Calculated properties

According to DFT-r2SCAN, Sr3Pd2Au2Ge4 (Immm) has a plasma frequency of 3.76 eV, a rms Fermi velocity of 4.80 ×10⁵ m/s, a resistivity times mean free path of 18.2 ×10⁻¹⁶ Ω m², a lowest plasma frequency of 2.42 eV, a highest plasma frequency of 4.32 eV and a resistivity times mean free path along best axis of 13.9 ×10⁻¹⁶ Ω m².

According to DFT-r2SCAN, Sc2Ti3Ge4 (P21/c) has a states at the Fermi level of 0.64 per eV per atom.

At the DFT-r2SCAN level, EuPdPtAl2 (P4/nmm) shows a net moment of 0.00 μB per atom.

According to DFT-r2SCAN, Ag4BiF8 (R-3m) has a states at Fermi level with spin-orbit coupling of 0.42 per eV per atom.

At the DFT-r2SCAN level, CaCu4ZnGa2 (R-3m) shows a unscreened plasma energy of free electrons of 6.59 eV, a least unscreened plasma energy over polarisations of 4.54 eV, a lowest plasmon of 13.05 eV, a plasmonic quality −ε1/ε2 at 633 nm of 1.3, a sunlight absorbed by an opaque piece of 26 % and a daylight through a 10 nm film of 37 %.

According to DFT-r2SCAN, CaPb2As2O6 (C2/m) has a volume of 16.3 Å³ per atom.

At the r²SCAN+rVV10 level, C13H9Cl2N5 (P-1) shows a distance to the next valence band of 0.09 eV.

At the DFT-r2SCAN level, LaTaB4 (P6/mmm) shows an electrons per atom (filled shells, La 5d) of 2.2, a band centre from the Fermi level (filled shells, La 5d) of -3.04 eV, an electrons per atom (filled shells, La 4f) of 0.3, a band centre from the Fermi level (filled shells, La 4f) of -1.89 eV, an electrons per atom (filled shells, Ta 5d) of 3.8 and a band centre from the Fermi level (filled shells, Ta 5d) of -4.49 eV.

At the DFT-r2SCAN level, Fe2CoPtN (P4/mmm) shows a reflectance (450 nm) of 51 %, a reflectance (550 nm) of 49 %, a reflectance (633 nm) of 55 % and a reflectance (650 nm) of 55 %.

According to r²SCAN+rVV10, MgIn2Bi (P4/mmm) has a colour CIELAB (L*) of 88, a colour CIELAB (a*) of 3, a colour CIELAB (b*) of -4 and a colour CIELAB (C*) of 4.

According to DFT-r2SCAN, SrAu6Ge2 (C2/m) has a states at the Fermi level of 0.31 per eV per atom.

According to DFT-r2SCAN, CoSn4 (P4/mmm) has a mean Bader charge (Co) of -0.34 e and a mean Bader charge (Sn) of 0.09 e.

At the r²SCAN+rVV10 level, SrAgScTe3 (Cmcm) shows an electron mass (along a) of 0.36 m_e, an electron mass (along b) of 1.5 m_e and an electron mass (along c) of 1.9 m_e.

According to r²SCAN+rVV10 shifted to the HSE06 gap, C7H6O3S (P21/c) has an onset of direct absorption at 1 per μm of 3.41 eV, a calculated onset above band gap of 0.01 eV, an onset of direct absorption at 10 per μm of 3.46 eV, a direct absorption at 589 nm of 0.00 per μm and an efficiency of an ideal solar cell 0.5 μm thick by direct absorption of 1.6 %.

At the DFT-r2SCAN level, Sc2Ga (P63/mmc) shows an electrons per atom (filled shells, Sc 3d) of 1.8, a band centre from the Fermi level (filled shells, Sc 3d) of -1.36 eV, an electrons per atom (filled shells, Ga 4s) of 1.3, a band centre from the Fermi level (filled shells, Ga 4s) of -6.47 eV, an electrons per atom (filled shells, Ga 4p) of 2.8 and a band centre from the Fermi level (filled shells, Ga 4p) of -1.92 eV.

According to DFT-r2SCAN, Rb2HgNp3O12 (C2/m) has an energy of formation of -2.44 eV per atom.

At the DFT-r2SCAN level, Sc2Mo4Zn3C3 (C2/c) shows a volume of 13.9 Å³ per atom.

According to DFT-r2SCAN, AgGa8 (I4/mmm) has a colour CIELAB (L*) of 96, a colour CIELAB (a*) of 0.00, a colour CIELAB (b*) of 0.00 and a colour CIELAB (C*) of 0.00.

At the DFT-r2SCAN level, LaY3Ga2 (Pmc21) shows a mean Bader basin volume (La) of 28.0 Å³, a mean Bader basin volume (Y) of 20.9 Å³ and a mean Bader basin volume (Ga) of 38.7 Å³.

At the DFT-r2SCAN level, Ta2NbRh (P42/mmc) shows a quadrupole coupling size (Nb) of 85.6 MHz, a highest NQR line (Nb) of 14.3 MHz, a field gradient Vzz (Rh) of 1.70 ×10²¹ V/m² and a field gradient's asymmetry (Rh) of 0.40.

According to r²SCAN+rVV10, Al2P2Se6 (R3) has a hole mass (in the ab plane) of 0.45 m_e and a hole mass (along c) of 7.1 m_e.

According to r²SCAN+rVV10, Ta3TeI7 (P3m1) has an energy above hull of 0.0 meV/atom, a cohesive energy of 3.98 eV/atom, a density of 7.35 g/cm³ and a formation energy with spin-orbit coupling of -0.537 eV/atom.

According to DFT-r2SCAN, Ag4BiF10 (I4/m) has a net moment of 0.20 μB per atom.

At the r²SCAN with spin–orbit coupling level, NaFeGaH6 (P312) shows a valence spin splitting of 72 meV and a conduction spin splitting of 25 meV.